Simulation summary

[GGA-PBEsol] Sr2PdO3, slab model of the (001) surface, about 13 Å thick, with calcium in place of the outermost strontium: VBM depth below vacuum = 3.66 eV
[PBEsol+D3(BJ)] body-centered tetragonal ZnO, (100) slab, 8.3-Å-thick slab: VBM depth below vacuum = 5.75 eV [expt.: ZnO (P63mc): ionisation energy = 7.82 eV (photoemission threshold)]
[PBE+D3] NaGeN in P6_3mc, (11-20) slab, 6.2-Å-thick slab: VBM depth below vacuum = 2.99 eV
[revPBE+D3(BJ)] CdCl2 in R-3m, sheet, 1 layer: VBM depth below vacuum = 7.92 eV